{"compound": "BaMgAuAg", "space_group": "No. 160", "system": "(11-20) face, thickness t = 9.5 Å", "method": "LDA", "average DOS within approximately ±0.2 eV of the Fermi level [states/eV per atom]": 0.503}
{"compound": "GeSi2", "space_group": "No. 38", "system": "gallium-on-germanium substitution (Ga(Ge)) (next to 1 Ge and 3 Si), substitution level 1/12", "method": "HSE06", "computed widest DOS gap near the Fermi level E_F [eV]": 0.389, "computed E_LUMO − E_HOMO [eV]": 0.000}